transition-state theory on r2SCAN+rVV10 run on hydrogenated amorphous silicon carbonitride (SiCN:H) with 39% H (modelled as Si36N22C28H54), reaction Si-CH3 + H2O → Si-OH + CH4 of one molecule with one Si-CH3 bond, at one 1.87 Å bond picked as typical, with the attacked Si bonded to 2 N and 2 C, and the leaving C to 3 H and 1 Si at angles of 110°, 111° and 113° to the bond (remark: not checked against measurements; the glass is a bond-switching model; no tunnelling or back reaction) finished: log10 of the prefactor in s⁻¹ (including the zero-point term, 25 °C) = 14.2, log10 of the rate constant in s⁻¹ (once the molecule is beside the bond, 400 °C) = -5.9, log10 of the rate per bond in s⁻¹ (in equilibrium with the gas at 1 bar, 400 °C) = -8.6, log10 of the prefactor in s⁻¹ (including the zero-point term, 400 °C) = 13.0, log10 of the rate constant in s⁻¹ (once the molecule is beside the bond, 900 °C) = 1.8, log10 of the rate per bond in s⁻¹ (in equilibrium with the gas at 1 bar, 900 °C) = -2.6